The ligand transfer F* + Zn(CH3)2 → CH3* + ZnF(CH3), which hands CH3 to a top Ga atom (originally bonded to 3 F and 2 O) on fluorinated beta-Ga₂O₃(010), 11.6 F/nm² (periodic surface cell, 1.37 nm² in area) was studied in r2SCAN+rVV10 (remark: not checked against measurements; the product has a lower form; the surface is metastable, as it has a lower form), where its ΔE_rxn (separated reactants → separated products) equals 0.56 eV and its E_des of the gaseous product equals 2.41 eV.
Within transition-state theory on RPBE with PBEsol's prefactor, a single manganese adatom at the B-type step edge, with its triangular microfacet, on hafnium (0001) (remark: the same calculation in r2SCAN+rVV10 missed its lab check on barriers; functionals disagree on its spin; only a scale, as the barrier is under 3 kT) is found to have an edge-diffusion jump rate per path along the base of the step at 400 °C of 2.8e+11 s⁻¹.